Simulation summary

Calculations on orthorhombic WMoS3O (Imm2) with CHGNet 0.3.0 (machine-learned potential) (remark: doubtful: the cells may differ in a second way, such as a distortion that only some of them made, so their differences needn't come from the stated change) yield a ΔE relative to the Amm2 configuration of -3.441 meV/atom. Calculations on Ga4NPAs2 (Amm2) (Imm2 order with 50% unlike pairs) with PW91 (remark: doubtful: it includes the strain energy of another functional's geometry) yield a ΔE relative to the Amm2 configuration of 0.032 meV/atom. Calculations on YZr2Ni3Al3 (Cm) with LDA (remark: doubtful: it includes the strain energy of another functional's geometry) yield a ΔE relative to the Amm2 configuration of -6.830 meV/atom. With rigid-ion Morse (force field), we obtain for cubic BaSrZr2O6 (Fm-3m) (remark: doubtful) a ΔE relative to the Amm2 configuration of 1.758 meV/atom.